Calculated properties

| Compound | Case | Theory | R(Ga-Ge) in the transition-state geometry, new bond [angstrom] | R(Ga-H) in the transition-state geometry, new bond [angstrom] | TS bond length of the Ge–H bond that is cleaved [angstrom] | Lower bound on the size of the imaginary frequency along the reaction coordinate at the TS [cm-1] |
|---|---|---|---|---|---|---|
| H-covered Ge(001)-2×1 | reaction GaCH3(g) + H* → GaH(CH3)* (insertion in a surface bond) at a surface Ge atom, 2.56 nm² cell | r²SCAN+rVV10 | 2.96 | 1.64 | 1.96 | 484 |